First-principles data

Compound, System, Functional, Remark, "Vertical transition energy for radiative hole capture, initial charge state -2 [eV]"
A-type lanthanum sesquioxide, "point defect Zn_{La}, net magnetization 0 μB (q = -1), 1 μB (q = -2)", HISS, one charge is never the lowest (negative U); the host also self-traps holes; such values missed their lab check, 3.90